When CaLaZn4 (F-43m) is calculated with TPSS, the density of states N(E) averaged over approximately EF ± 0.2 eV is 0.513 states/eV per atom.
We ran DFT (PBEsol) on epsilon-Mn4N (under uniaxial strain of +1% in the [001] direction) (remark: doubtful) and found that its density of states N(E) averaged over approximately EF ± 0.2 eV is 0.919 states/eV per atom, its spin polarization P close to the Fermi level is 61.90 %, its highest spin moment of any atom is 3.072 μB, its elastic strain energy is 0.718 meV/atom and its uniaxial stress (tension positive) is 3.166 GPa. Experimentally, unstrained Mn4N (perovskite type, Pm-3m) has an ordered moment of 3.85 μB (for Mn, Mn(e) site, antiparallel to Mn(f)).
We ran r2SCAN+rVV10 on Ca2Ge4AsP3 (Pm, monoclinic) and found that its density of states N(E) averaged over approximately EF ± 0.2 eV is 0.060 states/eV per atom.
When Al2P (P-3m1) is calculated with MS0, the density of states N(E) averaged over approximately EF ± 0.2 eV is 0.365 states/eV per atom.